| compound | space group | case | functional | remark | result |
|---|---|---|---|---|---|
| ZrN | P6₃/mmc | (10-10) face, t_film = 5.5 Å | DFT (r2SCAN) | doubtful: it includes the strain energy of another functional's geometry | surface energy 2.11 J/m2 |
| Cs4I3Br | Im-3m | neutral I-on-Br antisite, 32-atom cell | DFT-PBE | - | mean outward shift of the defect site's first shell of neighbours 0.070 Å; largest shift of a host atom 0.070 Å |